Calculated properties

Calculations on a Ga atom (bonded to 4 O; 3.61 Å from the defect) at an O vacancy (charge +2; the missing O was bonded to 2 In and 2 Zn; nearest metals In at 2.0 Å, Zn at 2.5 Å, In at 2.6 Å, Zn at 3.1 Å and Zn at 3.3 Å) in a-InGaZnO₄ at a low density of 5.53 g/cm³ with r²SCAN (remark: such values missed their lab check; a learned potential made the glass; includes a lasting rearrangement of the glass; the sign means little, as η is near 1) yield a ⁷¹Ga quadrupole coupling C_Q (eQV_zz/h) of 13.8 MHz and an EFG asymmetry parameter η of 0.97.